AuAs2 [Pa-3] | r2SCAN meta-GGA | logarithmic average phonon frequency ω_log 12.0 meV | clean-limit London penetration depth (r2SCAN) 46 nm | ξ_clean (r²SCAN) 3999 nm | λ⟨ω²⟩ (r2SCAN) 104 meV²